[ωB97M-V//r2SCAN+rVV10] non-crystalline SiO₂ with 4.1 surface OH groups per square nanometer, butylsilane adsorbed, 1.45 nm² cell (remark: not checked against measurements; one patch of a glass that a learned potential made; the slab has a lower form): non-dissociative adsorption energy (negative if bound) = -0.77 eV